First-principles data

- the gas-phase dissociative ionization e⁻ + YCl2(NMe2) → YCl(NMe2)⁺ + Cl + 2 e⁻: ωB97M-V//ωB97X-D3(BJ) (remark: not checked against measurements) reaction threshold energy from thermochemistry at 0 K 11.16 eV
- first transition state in the aqueous cleavage of the Si-O bond of Si(CH3)(OH)2-OSiH3 (a cluster model of a low-k organosilicate) by acetic acid, 3 further explicit waters, etchant at 1 mol/L, associative path; at this point: Si-O forms and H transfer: ωB97M-V/SMD//B3LYP-D4 Wiberg bond index (WBI) for the Si-O bond to the departing group 0.42, IAO partial charge of the central Si 1.77 e, leaving-oxygen IAO charge -0.90 e, Wiberg bond order of the Si–O bond being formed 0.43
- aqueous-phase [Ta(C$_{6}$H$_{5}$O$_{3}$)(OH)$_{4}$], distorted octahedral, singlet, ligand bound by 1 carbonyl O and 1 phenolic O; ligand, in any protonation state: maltolate: ωB97M-V/SMD//B3LYP-D4 with no outer waters E$_{HOMO}$ -8.760 eV, lowest unoccupied MO energy (orbital may be spatially diffuse) 0.206 eV, ΔG$_{solv}$ (implicit solvent) -102.4 kJ mol⁻¹, total dipole moment 12.62 D
- hafnon (hafnium silicate), pair made of La on the Hf site and P on the Si site, charge state +1, total spin 1/2, approximate point group C2v: HSE06 summed spin population Σρ(Hf) -0.03 electrons, summed spin population Σρ(La) 0.03 electrons, summed spin population Σρ(O) 1.02 electrons, summed spin population Σρ(P) 0.00 electrons, summed spin population Σρ(Si) -0.02 electrons
- amorphous Al2O3 on amorphous InGa3Zn2O8, Zn atom (bonded to 3 O at 1.97 to 2.19 Å and 1 Ga at 2.39 Å; 1.9 Å from the defect's centre; 0.2 Å into the amorphous InGa3Zn2O8 from the interface) at an O vacancy (charge 0; 0.2 Å into the amorphous InGa3Zn2O8 from the interface) in a stack: r²SCAN ΔSCF on HSE06 geometries (remark: atoms' shifts narrowly missed their lab check; one small model of the interface) Zn 2p core-level shift (CLS) referenced to the same atom in the defect-free cell -0.14 eV
- BH$_{3}$/Ru(0001) precovered with hfac at a density of 1.3 nm⁻², 1.59 nm² cell, hfac: hexafluoroacetylacetonate: optB88-vdW//rev-vdW-DF2 (remark: the same calculation in rev-vdW-DF2 missed its lab check on clean surfaces; the clean surface's cell may differ in width) adsorption energy penalty vs. the clean surface (positive = weaker binding) -0.07 eV
- aqueous-phase Si–N bond cleavage of Si(SiH$_{3}$)$_{2}$(NH$_{2}$)–NHSiH$_{3}$ (Si-rich nitride cluster) by OH⁻ ion, 3 additional explicit water molecules, 1 M etchant, associative mechanism: PBE0-D3(BJ)/SMD//B3LYP-D4 (remark: this method missed its lab check) ΔG$_{RC}$ relative to isolated reactants (T = 25 °C) 24.2 kJ mol⁻¹, activation free energy from the separated reactants to the first transition state (Si–O bond formation) at 25 °C 45.9 kJ mol⁻¹, free energy of intermediate 1 (adduct) at 25 °C with respect to the separated reactants 17.8 kJ mol⁻¹, relative Gibbs energy of TS2 (hydrogen transfer, 25 °C, separated reactants as zero) 37.4 kJ mol⁻¹, G(INT2, adduct) − G(separated reactants) at 25 °C 14.5 kJ mol⁻¹, Gibbs free energy of TS3 (Si-O bond formation) relative to the separated reactants at 25 °C 60.5 kJ mol⁻¹
- interstitial hydrogen in amorphous indium–gallium–tin–zinc oxide, In:Ga:Sn:Zn = 2:1:1:2, site-averaged value: DD-PBE0 + transition-state theory with r²SCAN prefactors (remark: a learned potential made the glass; not checked against measurements; in r2SCAN it would probably ionise first at some sites) log10(rate/s⁻¹) at T = 100 °C, metal-bound H hopping to another metal by the lowest-barrier path, charge -1 0.3, log10(rate/s⁻¹) at T = 250 °C, metal-bound H hopping to another metal by the lowest-barrier path, charge -1 4.0, log10(rate/s⁻¹) at T = 400 °C, metal-bound H hopping to another metal by the lowest-barrier path, charge -1 6.1
- the aqueous cleavage of the Si-N bond of SiF3-NHSiH3 (a cluster model of silicon nitride) by acid hydrolysis with H3O⁺, no further explicit waters, etchant at 1 mol/L, associative path: ωB97M-V/SMD//B3LYP-D4 (remark: this method missed its lab check; with so few waters the barrier may be far off; ωB97M-V's Si-N barriers are far below those from measured etch rates) activation free energy at 25 °C (largest rise from the reactants or any earlier minimum) 90.8 kJ mol⁻¹, decadic logarithm of the Eyring–Polanyi rate per bond in s⁻¹ at 25 °C with etchant at 1 mol dm⁻³ -3.1, log k$_{2}$ (Eyring, per bond, k$_{2}$ in M⁻¹ s⁻¹, 25 °C, infinite dilution) -0.7
- gas-phase protolysis Pt(CH3)(cod)Cl + HCl → Pt(cod)Cl2 + CH4, cod: 1,5-cyclooctadiene: transition-state theory with Eckart tunneling on PBE0-D3(BJ)//ωB97X-D3(BJ) (remark: the same calculation in ωB97M-V missed its lab check on rates) base-10 logarithm of the limiting high-pressure rate constant k$_{∞}$ in cm³ molecule⁻¹ s⁻¹ at 100 °C -23.9, base-10 logarithm of the limiting high-pressure rate constant k$_{∞}$ in cm³ molecule⁻¹ s⁻¹ at 200 °C -21.8, base-10 logarithm of the limiting high-pressure rate constant k$_{∞}$ in cm³ molecule⁻¹ s⁻¹ at 300 °C -20.4, base-10 logarithm of the limiting high-pressure rate constant k$_{∞}$ in cm³ molecule⁻¹ s⁻¹ at 400 °C -19.4
- wurtzite GaN in P63mc, Ca on Ga's site next to Mn on Ga's site, charge +1, spin 1, about Cs symmetry, nucleus: Ca with 4 N at 2.21 to 2.29 Å, part of the defect, 3.18 Å from the atom with the most spin: HSE06 (remark: the isotropic part lacks core polarization) smallest-magnitude principal value of the ⁴³Ca hyperfine tensor -1.42 MHz, intermediate-magnitude principal value of the ⁴³Ca hyperfine tensor -1.64 MHz, ⁴³Ca hyperfine tensor eigenvalue of largest absolute value -1.98 MHz
- first TS of aqueous acid hydrolysis involving H$_{3}$O⁺ that cleaves the Si-N bond of the silicon nitride model cluster Si(OH)$_{3}$-NHSiH$_{3}$, 2 further explicit waters, etchant at 1 mol/L, associative path; at this point: Si-O forms: B3LYP-D4/C-PCM d(Si–N) for the bond to the leaving group 1.839 Å, magnitude of the imaginary wavenumber 67 cm^-1, internuclear distance of the nascent Si–O bond 2.821 Å, ∠(incoming group···central atom–leaving group) 172 °